DFT results

tetragonal MnPt (P4/mmm) by rev-vdW-DF2 => magnetization M 0.00 μB per atom